## NaIn2 (Cmcm)
phonons alone in r2SCAN, at 300 K results
electron λ_mfp (300 K, r2SCAN): 6.9 nm

## CuBe2BS4 (I-4)
DFT-HSE06 results
net magnetic moment μ: 0.00 μB/atom

## TiTaH4 (I41/amd)
PBEsol, Reuss's bound at 300 K results
Reuss lower bound on the bulk modulus at T = 300 K from GGA-PBEsol: 161.8 GPa

## InSCl (P21/m)
r2SCAN+rVV10 results
heat of formation: -1.05 eV atom⁻¹

## CaMn2Bi2 (P-3m1)
DFT-r2SCAN results
mh* along the heaviest direction: 1.17 m_0
separation ΔE between the top valence band and the next lower band at the hole band edge: 0.00 eV
minimum energy separation to the next conduction band for states near the CBM: 0.48 eV
minimum VB1–VB2 splitting over states near the VBM: 0.00 eV

## PrZn2 (Imma)
DFT-r2SCAN results
remark: 4f moments left out
net magnetic moment μ: 0.00 μB/atom

## Hg2GeSe4 (I-4)
r2SCAN+rVV10 results
wavenumber of the softest optical phonon: 35 cm⁻¹
ω_max(Γ) with LO–TO splitting: 290 cm⁻¹

## Na2S2O8 (P-1)
DFT-r2SCAN results
heat of formation: -1.53 eV atom⁻¹

## Pb3IBrF4 (I4mm)
DD-r2SCANH with spin-orbit coupling results
calculated bandgap energy: 3.60 eV

## Hg2HfCl6 (P-1)
rev-vdW-DF2 results
D_calc: 5.41 g cm⁻³

## Sc3CdN (Pm-3m)
DFT-PBE results
heat of formation: -0.99 eV atom⁻¹

## Zr2RhIrBi2 (I-42d)
r2SCAN+rVV10 results
D_calc: 11.33 g cm⁻³
formation energy ΔEcp relative to the most competing phases: 0 meV per atom
cohesive energy per atom: 5.89 eV atom⁻¹

## LaGa2Al2 (I4/mmm)
DFT-r2SCAN results
mean atomic volume: 20.3 Å³/atom

## CrPSe3 (C2/m)
DFT-HSE06 results
calculated bandgap energy: 0.00 eV

## rutile PbO2
DFT-r2SCAN results
D_calc: 9.39 g cm⁻³
formation energy ΔEcp relative to the most competing phases: -45 meV per atom
cohesive energy per atom: 3.80 eV atom⁻¹
total density of states (TDOS) at EF: 0.04 per eV per atom
lab value: density 9.643 g/cm³ (293 K), cohesive energy 232 kcal/mol, or 3.35 eV per atom

## Li15Cu8Sn6 (P-3)
r2SCAN, for the best-conducting or the mean polarisation results
remark: above a zero of ε1 at 2.67 eV that is too damped to count
lowest plasmon energy (best-conducting or mean polarization): 12.30 eV